First-principles data

GGA-PBEsol gives neutral silicon on the cobalt site (SiCo) in FeCoHfSi2 (I-4m2) (25-atom supercell, elemental reference states) a formation enthalpy of 1.69 eV.

GGA-PBEsol gives a neutral O interstitial in La2RhNi3Si4 (P-4m2) (30-atom cell, from the pure elements) a formation enthalpy of -2.82 eV.

DFT-LDA gives a neutral cesium monovacancy (VCs) in CsKIn2I4 (P2/m) (32-atom supercell, elemental reference states) (remark: doubtful: it includes the strain energy of another functional's geometry) a formation enthalpy of 3.56 eV.

TM predicts that neutral lanthanum on the silver site (LaAg) in La2AgSi (P21/m) (32-atom supercell, elemental reference states) (remark: doubtful: it includes the strain energy of another functional's geometry) has a formation enthalpy of 0.41 eV.

r²SCAN gives a neutral arsenic monovacancy (VAs) in Rh2Ni2AsP (P4mm) (24-atom supercell, elemental reference states) (remark: doubtful: it includes the strain energy of another functional's geometry) a formation enthalpy of 3.21 eV.

GGA-PBEsol predicts that a neutral gallium monovacancy (VGa) in BiGaO3 (Pnma) (40-atom supercell, elemental reference states) has a formation enthalpy of 5.95 eV.

GGA-PBEsol gives a neutral zirconium monovacancy (VZr) in ZrTaCo4 (F-43m) (24-atom supercell, elemental reference states) a formation enthalpy of 2.81 eV.

r²SCAN predicts that a neutral Al-on-Co antisite (site 1 of 2) in Ti2IrRhCo2Al2 (P-4m2) (32-atom cell, from the pure elements) has a formation enthalpy of 0.66 eV.

SevenNet-l3i5 (machine-learned potential) predicts that neutral hydrogen at an interstitial site (H_i) in TaWIr6 (P-6m2) (24-atom supercell, elemental reference states) has a formation enthalpy of 1.32 eV.

r²SCAN predicts that a neutral Ta vacancy in Ti3TaWC5 (R3m) (40-atom cell, from the pure elements) (remark: doubtful: the cell's symmetry or starting geometry may have kept it from a lower structure) has a formation enthalpy of 6.41 eV.

optB88-vdW predicts that neutral hafnium on the indium site (HfIn) in HfPd2In (P4/mmm) (32-atom supercell, elemental reference states) (remark: doubtful: it includes the strain energy of another functional's geometry) has a formation enthalpy of -0.28 eV.

GGA-PBEsol gives a neutral silver monovacancy (VAg) (site 3 of 3) in Ag5Zn2Ga4 (P-1) (33-atom supercell, elemental reference states) a formation enthalpy of 0.68 eV.

HSE gives a neutral phosphorus monovacancy (VP) (5-fold site) in Sr2ScPd7P3 (I-4m2) (26-atom supercell, elemental reference states) (remark: doubtful: it includes the strain energy of another functional's geometry) a formation enthalpy of 2.38 eV.

DFT-LDA predicts that a neutral Y interstitial in Y8NSe3S3 (R-3m) (30-atom cell, from the pure elements) (remark: doubtful: it includes the strain energy of another functional's geometry) has a formation enthalpy of 1.99 eV.

r²SCAN predicts that a neutral molybdenum monovacancy (VMo) in MoPd6Zn (P4/mmm) (32-atom supercell, elemental reference states) has a formation enthalpy of 1.07 eV.

GGA-PBEsol predicts that a neutral carbon monovacancy (VC) (next to 3 Hf and 3 Ti) in Hf2WTiC4 (R3m) (32-atom supercell, elemental reference states) has a formation enthalpy of 1.04 eV.

PET-OMat-S (machine-learned potential) predicts that neutral zirconium on the nickel site (ZrNi) (site 3 of 4) in Zr2TiNi9 (P4/mmm) (48-atom supercell, elemental reference states) has a formation enthalpy of 2.29 eV.

r²SCAN+rVV10 gives a neutral Ar interstitial in CaMnGe2O7 (C2) (33-atom cell, from the pure elements) (remark: doubtful: the cell, or its vacuum, may be too small for this result) a formation enthalpy of 4.43 eV.

r²SCAN+rVV10 gives a neutral Ti-on-Mo antisite (site 2 of 3) in TiMo7 (R-3m) (32-atom cell, Ti-rich) a formation enthalpy of -0.39 eV.

GGA-PBEsol predicts that a neutral Ca-on-Al antisite (next to 2 Al and 4 Ir) in Ca2Ir2Al3 (C2/m) (28-atom cell, from the pure elements) has a formation enthalpy of 2.13 eV.

r²SCAN predicts that a neutral P-on-In antisite (site 2 of 2) in In2Al2PAs3 (P3m1) (32-atom cell, from the pure elements) has a formation enthalpy of 2.23 eV.

r²SCAN gives neutral tin on the indium site (SnIn) in Au4Ag5InSn2 (P3m1) (48-atom supercell, elemental reference states) a formation enthalpy of 0.36 eV.

SevenNet-l3i5+D3(BJ) (machine-learned potential) gives a neutral Ge vacancy in Rb2GeF6 (P63mc) (36-atom cell, from the pure elements) (remark: doubtful: the cell, or its vacuum, may be too small for this result) a formation enthalpy of 14.41 eV.

GGA-PBEsol gives a neutral Te vacancy (site 5 of 6) in Cd3Zn5Te8 (Pmm2) (32-atom cell, from the pure elements) a formation enthalpy of 2.53 eV.

GGA-PBEsol predicts that a neutral gallium monovacancy (VGa) (site 2 of 2) in In5Ga2AlN8 (P3m1) (48-atom supercell, elemental reference states) has a formation enthalpy of 6.86 eV.

GGA-PBEsol predicts that a neutral nickel monovacancy (VNi) (next to 4 Co, 6 Ni and 2 Pt) in Co2PtNi3 (Amm2) (36-atom supercell, elemental reference states) has a formation enthalpy of 1.51 eV.

PET-OMat-S (machine-learned potential) gives a neutral Ti vacancy (14-fold site) in Ti2Ni2Cu2InAl (P-4m2) (32-atom cell, from the pure elements) a formation enthalpy of 2.12 eV.

PET-OMAD-S (machine-learned potential) predicts that a neutral Mg vacancy in CaMgZn2Al2 (P-3m1) (36-atom cell, from the pure elements) has a formation enthalpy of 0.95 eV.

DFT-LDA gives neutral hydrogen at an interstitial site (H_i) in antifluorite lithium sulfide (48-site supercell, μ_S at the S-rich limit) (remark: doubtful: it includes the strain energy of another functional's geometry) a formation enthalpy of 1.83 eV.

r²SCAN predicts that a neutral nitrogen monovacancy (VN) (site 3 of 3) in Ti2W3N5 (P-6m2) (40-atom supercell, elemental reference states) has a formation enthalpy of 1.22 eV.

PET-MAD-S 1.6 (machine-learned potential) gives neutral sodium on the lithium site (NaLi) in K2NaLiTe2 (P-4m2) (48-atom supercell, elemental reference states) a formation enthalpy of 0.08 eV.

MACE-MPA-0 (machine-learned potential) predicts that a neutral Sn-on-Cu antisite in CuInSn2 (P4/mmm) (32-atom cell, from the pure elements) has a formation enthalpy of 0.64 eV.